Calculated properties

r²SCAN gives the Ce_Zn defect in ordered ZnSe0.25S0.75 [P-43m] (ordered phase of the alloy) a minimum Ce–S interatomic distance in charge state +2 of 2.61 Å, a distance of the Ce atom from the lattice site, charge +2 of 0.56 Å, a minimum Ce–S interatomic distance in charge state 0 of 2.70 Å and a distance of the Ce atom from the lattice site, charge 0 of 0.28 Å.